- bilayer of MoSSe (Se-Mo-S from the bottom) on MoSSe (S-Mo-Se from the bottom) in AbA BaB stacking, stacking sequence read from the bottom up, capital letters denote anions: DFT-LDA (remark: not checked against measurements) VBM energy with the top-side vacuum level set to zero -6.048 eV, conduction band edge with respect to the vacuum level above the slab -4.825 eV
- bare α-Al2O3(0001), surface Al atom (bonded to 3 O, and to Cl of the adsorbate; 0.5 Å above the adsorbate-free surface's top heavy atom) beside reacted Si2Cl6 (split into Cl5Si2 (on Al and O) and Cl (on Al)), coverage 0.73 per nm²: HSE06 ΔSCF on r2SCAN+rVV10 geometries (remark: its lab check passed, but had no case like this; its calibration, in a metal, may not carry over; other products may be lower) E_B(Al 2p3/2) (adsorbate-free surface E_vac = 0, calibrated to one experimental line) 78.73 eV
- gas-phase reaction NH2CH2CH2NH2 → CH2CHNH2 + NH3: ωB97M-V//PBE0-D3(BJ) (remark: not checked against measurements) molar reaction enthalpy at 298 K 29.6 kJ/mol
- amorphous 4:2:3 indium-gallium-zinc oxide, O atom (bonded to 1 In and 3 Zn at 1.93 to 2.25 Å), defect-free quenched configuration #6: r2SCAN meta-GGA (remark: such values missed their lab check; a learned potential made the glass; the sign means little, as η is near 1) ¹⁷O quadrupolar coupling constant C_Q 2.16 MHz, η_Q 0.94
- amorphous 1:1:4 indium-gallium-zinc oxide, O atom (bonded to 1 In and 3 Zn; 3.06 Å from the defect) at an O vacancy holding one H (charge +1; as H on metal; the missing O was bonded to 4 Zn; nearest metals Zn at 2.0 Å, Zn at 2.0 Å, Zn at 2.0 Å, Zn at 3.0 Å and Zn at 3.4 Å): r2SCAN meta-GGA (remark: not checked against measurements; a learned potential made the glass; without the cell's charged background, about 0.2 eV higher per unit of positive charge; with the core hole its sign may differ) initial-state O 1s core-level shift (CLS) from the mean O binding energy in the defect-free film 0.45 eV, O 1s binding energy shift in the initial-state approximation, relative to the same atom without the defect 0.37 eV
- gas-phase ligand exchange between Rh(CH2CHCH2)3 and Al(CH3)3 to form Rh(CH2CHCH2)2(CH3) and Al(CH2CHCH2)(CH3)2: ωB97X-D3(BJ) activation entropy at 298 K and 1 bar relative to the separated reactants on the singlet surface -215.2 J/(mol K), ZPE contribution to ΔH‡ relative to the separated reactants on the singlet surface 14.2 kJ/mol
- F-doped Σ5 (310)[001] symmetric tilt grain boundary in bcc W, solute in interstitial positions, 6.3 per nm² of boundary area: LAK + Landauer transport (remark: the same calculation in r2SCAN missed its lab check on pure metals' clean boundaries; the solute changed the boundary's structure; may not be converged) ΔRA relative to the clean boundary 0.63 fΩ m², specific resistance (resistance × area) 1.92 fΩ m², average electron reflection coefficient 59.5 %, ballistic Landauer conductance per unit area 0.3104 ×10¹⁵ S/m²
- the gas-phase dissociative ionization e⁻ + GeF(OH) → Ge(OH) + F⁺ + 2 e⁻: CCSD(T)//ωB97X-D3(BJ) (remark: not checked against measurements) E_th (thermochemical, 0 K) 23.01 eV
- a-Ta2O5 slab with 4.7 surface OH per nm², H2 adsorbed on a full inhibitor layer of acetylacetone (enol) (bound by Hacac + OH* → C5H7O2* + H2O; 3.1 per nm²), 1.27 nm² periodic slab, gas held at 10 Pa: transition-state theory on optB88-vdW//r2SCAN+rVV10 (remark: r2SCAN+rVV10 missed its lab check on layers' densities and losses; one patch of a glass that a learned potential made; the slab has a lower form) log₁₀ of the equilibrium fractional surface coverage of the undissociated molecule at 250 °C, reactions excluded -6.9
- Ta2/Ir(111), most stable structure located, not reacted with the substrate: r2SCAN+rVV10 (remark: this method missed its lab check) E_b = [n E_adatom/slab − E_cluster/slab − (n − 1) E_slab]/n -0.27 eV, dissociation energy for loss of one atom as an isolated adatom -0.55 eV, formation energy per atom with respect to bulk metal 0.24 eV, binding energy per atom relative to free atoms (positive = bound) 8.06 eV
- Pd (space group Fm-3m, #225), O interstitial migration, p(H2O) = p(H2) = 1 bar, assuming a dilute solution and no compound formation: r2SCAN + harmonic transition-state theory (remark: this method missed its lab check on diffusivities; run without spin, though r2SCAN would give the crystal moments) log10 P (permeability in atoms/m/s, T = 100 °C) -28.1, log10 P (permeability in atoms/m/s, T = 400 °C) -6.4, log10 P (permeability in atoms/m/s, T = 800 °C) 3.8
- Ni-doped monoclinic ZrO2 (P21/c) with Ni on 3.12% of cation sites and charge-compensating vacancies on 1.56% of O sites, relaxed lattice parameters and positions (zero stress), one Zr31NiO63 SQS, no configurational averaging: r2SCAN+rVV10 average Born effective charge of Ni 2.26 e, average Born effective charge of Zr 5.27 e, average Born effective charge of O -2.63 e
- isolated system of one neutral calcium atom and one neutral zinc atom, lowest electronic state found, unrestricted calculation: scalar-relativistic r2SCAN net number of unpaired spins at a separation of 0.5 Å 2, net number of unpaired spins at a separation of 0.6 Å 2, net number of unpaired spins at a separation of 0.7 Å 2, net number of unpaired spins at a separation of 0.8 Å 2, net number of unpaired spins at a separation of 0.9 Å 2, net number of unpaired spins at a separation of 1 Å 2
- solid Hf(NO3)4, molecular crystal, space group P21/c, 4 formula units per primitive cell, hypothetical packing copied from the Ti analogue: r2SCAN+rVV10//rev-vdW-DF2 (remark: the same calculation in rev-vdW-DF2 missed its lab check on differences between like compounds) sublimation energy excluding zero-point and thermal contributions 101.7 kJ/mol, latent heat of sublimation at 298 K 96.3 kJ/mol
- B at the (11-24)[1-100] symmetric tilt grain boundary of hcp Ru, 1 solute atom per 0.65 nm²: DFT (PBEsol) (remark: only its sign in r2SCAN was checked against measurements) Rice-Wang ΔW_sep per solute, most favorable free-surface site on either side of the fracture (< 0 embrittling) 0.48 eV
- N on O's site with added H near the interface of amorphous Al2O3 on amorphous InGaZnO4, 2.7 Å into the amorphous InGaZnO4 from interface 2: HSE06 hybrid DFT (remark: one site in one model; not checked against measurements) detachment energy of hydrogen as a free atom, with the charge state staying at 0 4.62 eV
- cubic BN, C substitutional on B (C_B), charge 0, spin 1/2, about C3v symmetry, nucleus: B with 4 N at 1.49 to 1.58 Å, 2.82 Å from the atom with the most spin, mean of 3 alike: DD-PBE0 on HSE06 geometries (remark: this charge is never the stable one) isotropic component of the boron-11 hyperfine interaction -6.37 MHz, ¹¹B anisotropic hyperfine constant b (A∥ = a + 2b) 1.19 MHz, ¹¹B quadrupolar coupling constant C_Q -0.83 MHz, spin-up minus spin-down electron count in the atom's Voronoi cell 0.003 electrons
- gas-phase dissociative ionization e⁻ + SnCl4(NMe3) → SnCl3(NMe3) + Cl⁺ + 2 e⁻: PBE0-D3(BJ)//ωB97X-D3(BJ) (remark: not checked against measurements) E_th (thermochemical, 0 K) 16.23 eV
- a-InGaZnO4 (low density, 5.53 g/cc), O atom (bonded to 2 In and 2 Ga at 1.83 to 2.46 Å), defect-free quenched configuration #2: r2SCAN meta-GGA (remark: such values missed their lab check; a learned potential made the glass) ¹⁷O quadrupolar coupling constant C_Q 3.57 MHz, η_Q 0.63
- dried amorphous SiO2, with strained, exposed Si and 1.4 free OH per nm², reaction B2H6 → B2H5* + H* (in which further bonds part too, opening one of the surface's Si-O bonds), 1.45 nm² cell, gas at 10 Pa: transition-state theory on ωB97M-V//r2SCAN+rVV10 (remark: r2SCAN+rVV10 missed its lab check on sticking probabilities; one patch of a glass that a learned potential made; other bonds change too; the product can fall back, so it assumes a further step that takes 1 s; the slab has a lower form) log10 of net reaction events per site per second at 150 °C, disregarding competing reactions -3.1, log10 of net reaction events per site per second at 250 °C, disregarding competing reactions -2.3, log10 of net reaction events per site per second at 350 °C, disregarding competing reactions -1.8, log10 of net reaction events per site per second at 450 °C, disregarding competing reactions -2.1
- ZnTe (space group F-43m, #216), 90° Shockley partials, Burgers vector 1/6⟨112⟩, line along ⟨110⟩, glide plane (111), core structure: glide set, unreconstructed, dipole array with cores 20 Å apart: r2SCAN meta-GGA (remark: the same calculation in HSE06 missed its lab check) topmost filled level over both cores, measured from the top of the bulk valence band, at a bulk gap of 1.8 eV 1.13 eV, lowest empty electronic level of the two cores, referenced to the bulk E_v (E_g,bulk = 1.8 eV) 1.54 eV
- Si–Si bond rupture in aqueous medium with HF as the etching species (silicon represented by the cluster Si(OH)2F–SiH3), 1 M etchant, 3 more waters treated explicitly, associative channel: r2SCAN-D4/SMD//B3LYP-D4 (remark: this method missed its lab check) largest free energy barrier at 25 °C measured from the reactants or any preceding minimum 76.5 kJ/mol, lg(k/s⁻¹) per bond from Eyring theory at 25 °C and c(etchant) = 1 mol/L -0.6
- SiCl2I2_ads → SiCl2I_ads + I_ads on silicon-terminated tetragonal MoSi2(112): r2SCAN+rVV10//rev-vdW-DF2 (remark: not checked against measurements; an adsorbate has partly split) reaction energy relative to isolated adsorbed species, without coadsorbate interactions -1.64 eV
- the gas-phase reaction Ti(iPr)(OMe)3 → Ti(OMe)3 + iPr: r2SCAN-D4//PBE0-D3(BJ) bond dissociation enthalpy (BDE) at 298 K 206.4 kJ/mol